MnTi<sub>2</sub>Te<sub>6</sub> [P-3m1] / r²SCAN+rVV10 / electric field gradient V<sub>zz</sub> at Mn -0.38 ×10²¹ V/m² / Mn quadrupolar asymmetry parameter η<sub>Q</sub> 0.00 / Mn quadrupolar coupling constant C<sub>Q</sub> (absolute value) 3.00 MHz / highest pure quadrupole resonance frequency of manganese 0.901 MHz / electric field gradient V<sub>zz</sub> at Ti -2.63 ×10²¹ V/m² / Ti quadrupolar asymmetry parameter η<sub>Q</sub> 0.00
ScPaTiO<sub>6</sub> [P-31c] / r²SCAN shifted to the HSE06 gap / refractive index for 589 nm light polarised normal to the c axis 2.26 / refractive index along the c axis at 589 nm 2.22
NaPa<sub>2</sub>UO<sub>8</sub> [F222] / r²SCAN / opposite-spin valence band edge below the VBM 1.87 eV / energy of the other spin channel's band edge above the conduction band minimum 0.31 eV
Ti<sub>5</sub>Rh<sub>3</sub> [P4/mmm] / r²SCAN / number of 3d electrons per titanium atom in filled states 2.8 / occupied Ti 3d band centre relative to E<sub>F</sub> -1.99 eV / number of 4d electrons per rhodium atom in filled states 8.3 / occupied Rh 4d band centre relative to E<sub>F</sub> -3.59 eV
Mn<sub>6</sub>FeCo<sub>5</sub> [Immm] / r²SCAN / site-resolved magnetic moment (Fe) -2.64 μB
Nb<sub>2</sub>V<sub>4</sub>Au<sub>3</sub>C<sub>3</sub> [C2/c] / r²SCAN / density of states at the Fermi level 0.71 per eV per atom
LaRh<sub>4</sub>Sn<sub>6</sub> [I-42m] / r²SCAN / calculated band gap with SOC 0.00 eV
Ni<sub>5</sub>In<sub>3</sub>Ge<sub>2</sub> [Cmcm] / r²SCAN / minimum Ni–Ge interatomic distance 2.43 angstrom / minimum Ni–In interatomic distance 2.60 angstrom